Within PBEsol, a (11-20) slab of CHf<sub>2</sub>N<sub>2</sub>V in P3m1 (7.9 Å film) is found to have a near-Fermi-level density of states (DOS, window half-width ≈ 0.2 eV) of 0.403 states/eV per atom.

A Cl atom occupying a S lattice site in Cs<sub>2</sub>S<sub>2</sub>Se in Cmc2<sub>1</sub> (1 in 12) was studied in PBEsol, where its total magnetization of the cell equals 1 μB and its maximum atom-resolved spin moment equals 0.228 μB.

A (110) slab of Pd<sub>3</sub>Ta<sub>2</sub> in I4/mmm (4.0 Å film) was studied in HSEsol (remark: doubtful: it includes the strain energy of another functional's geometry), where its surface energy per unit area equals 2.41 J/m2.

Within r²SCAN, BrCsI<sub>2</sub>K<sub>2</sub> in Cmmm is found to have a Debye temperature from elastic wave velocities of 119.7 K.

Within r²SCAN, a (010) slab of Al<sub>2</sub>GaP<sub>2</sub>Sb in Cm (8.0 Å film) is found to have a surface energy per unit area of 0.76 J/m2.

Within PBEsol, a (100) slab of BaCaOSb<sub>2</sub>Sr<sub>2</sub> in I4mm (9.9 Å film) is found to have an ionization potential of 2.55 eV.

Si<sub>3</sub>Ta<sub>5</sub> in Fmmm was studied in r²SCAN+rVV10+SOC, where its near-Fermi-level density of states (DOS, window half-width ≈ 0.4 eV) equals 0.342 states/eV per atom.

A (110) slab of Cl<sub>6</sub>Cs<sub>2</sub>MnTl in Fm-3m (7.5 Å film) was studied in HSE06, where its maximum atom-resolved spin moment equals 3.847 μB.